Simulation summary

When a neutral K vacancy defect (Vac_K) in KPdH (Cmcm) (36-atom simulation cell) is calculated with r2SCAN+D3(BJ)-ATM, the calculated width of the largest electronic gap close to E_F is 1.185 eV and the calculated energy separation between the highest filled and lowest empty states is 0.000 eV.
When Sb substituting for Ir in CaIrO3 (Cmcm) (1 in 6) is calculated with SG4, the density of states within about 0.4 eV of the Fermi energy is 0.436 states/eV per atom.